Computed values

- Al3 Hf1 in I4/mmm, no. 139, Al3Ti-type structure: PBEsol (remark: not checked against measurements) energy of formation of a Schottky defect per formula unit in the dilute limit 8.69 eV, antisite pair formation energy (non-interacting defects) 2.99 eV, EFP(Al) for a non-interacting vacancy and interstitial 3.31 eV, EFP(Hf) for a non-interacting vacancy and interstitial 5.81 eV
- gold dialuminide in Fm3̄m, no. 225: RPBE (remark: not checked against measurements) energy of formation of a Schottky defect per formula unit in the dilute limit 4.24 eV, antisite pair formation energy (non-interacting defects) 2.33 eV, EFP(Au) for a non-interacting vacancy and interstitial 3.14 eV, EFP(Al) for a non-interacting vacancy and interstitial 2.61 eV
- RhSi in Pnma: RPBE (remark: not checked against measurements) energy of formation of a Schottky defect per formula unit in the dilute limit 3.92 eV, antisite pair formation energy (non-interacting defects) 5.69 eV, EFP(Rh) for a non-interacting vacancy and interstitial 4.97 eV, EFP(Si) for a non-interacting vacancy and interstitial 4.74 eV
- Al8Mo3 in C2/m, cell with β = 101°: RPBE (remark: not checked against measurements) energy of formation of a Schottky defect per formula unit in the dilute limit 20.07 eV, antisite pair formation energy (non-interacting defects) 3.46 eV, EFP(Al) for a non-interacting vacancy and interstitial 5.56 eV, EFP(Mo) for a non-interacting vacancy and interstitial 6.82 eV